DFT results

According to r2SCAN meta-GGA, N2 Sc1 Zr1 (#194) has a highest magnetic moment on any atom of 0.20 μ_B, a magnetisation μ0M of 0.00 T, an absolute spin polarisation at the Fermi level of 0.00 % and a min(E_non-FM) − EFM of -14 meV per magnetic atom. At the r²SCAN+U level, Cu23 O24 Sn1 (#2) shows a bulk modulus of 123 GPa. At the r2SCAN meta-GGA level, the (012) facet of Fe2 O5 Sr2 (#69) shows a γ_surf of 1.0 J/m^2. According to r2SCAN meta-GGA, a neutral N vacancy in MgTaN2 (R-3m) (N-rich) has an energy of formation of 3.2 eV. At the r2SCAN meta-GGA level, Pu3O4Te (P4/mmm) shows an elongation ratio of the Wulff shape of 1, a flatness of the equilibrium crystal habit of 1.48, a Wulff-averaged surface energy of 0.755 J/m^2 and a ΔEf (5 nm particle) of -3.071 eV per atom. At the r²SCAN+rVV10 level, the (112) facet of Gd1 In5 Ru1 (#123) shows an electron work function of 4.2 eV. At the r2SCAN meta-GGA level, tetragonal double perovskite Sr₂GaSbO₆ shows a formation energy of -2.5 eV per atom. At the r²SCAN+rVV10, without spin-orbit coupling, over all directions level, kesterite copper magnesium tin selenide shows an electron effective mass of 0.09 mₑ.